Simulation summary

Within r2SCAN+rVV10, Nb on Ge's site in Ge4SeS3 (space group P-1) (an ordered alloy, on the 2i site with 3 S neighbours at a mean 2.44 Å) is found to have a d_min(Nb–S), q = +2 of 2.48 Å, an off-center distance of the Nb dopant, charge state +2 of 0.45 Å, a d_min(Nb–S), q = +1 of 2.50 Å, an off-center distance of the Nb dopant, charge state +1 of 0.54 Å, a d_min(Nb–S), q = 0 of 2.53 Å and an off-center distance of the Nb dopant, charge state 0 of 0.78 Å.